vacancy-ordered double perovskite Br6Rb2Sn (space group #225) by r2SCAN+rVV10 => energy to give off solid Br 0.97 eV per atom, mass that the first step gives off as Br 20.8 %
vacancy-ordered double perovskite Br6Cs2Pt by r2SCAN+rVV10 => energy to give off solid Br 0.72 eV per atom, mass that the first step gives off as Br 34.0 %
Br6K2Ti (space group #14) by r2SCAN+rVV10 => energy to give off solid Br 1.35 eV per atom, mass that the first step gives off as Br 13.2 %
BrGaTe (space group #62) by r2SCAN+D4 => energy to give off solid Br 1.10 eV per atom, mass that the first step gives off as Br 19.2 %
Br6TeTl2 (space group #128) by r2SCAN+rVV10 => energy to give off solid Br 0.58 eV per atom, mass that the first step gives off as Br 31.5 %